Computed values

Task: estimate the r2SCAN+U result for Sr2WMoO6 (P21/c).
Answer: net spin moment 0.00 μB per atom

Task: estimate the r²SCAN result for La2FeRu3 (R-3m, rhombohedral).
Answer: imaginary part of the interband dielectric function at 3 eV 19 and imaginary part of the interband dielectric function at 5 eV 9.7

Q: What does r²SCAN give for Ba2Ag4In3Ga (P-4m2, tetragonal)?
A: The n(In 5p) per atom summed over filled states is 2.5, the occupied In 5p band center relative to the Fermi level is -2.03 eV, the n(Ga 4s) per atom summed over filled states is 1.5, the occupied Ga 4s band center relative to the Fermi level is -5.70 eV, the n(Ga 4p) per atom summed over filled states is 2.4 and the occupied Ga 4p band center relative to the Fermi level is -2.11 eV.

Q: What does r2SCAN+U+rVV10 give for InCrVCl6 (P312, trigonal)?
A: The conduction-band effective mass parallel to the ab plane is 4.0 m_e and the electron effective mass me* along the c direction is 1.9 m_e.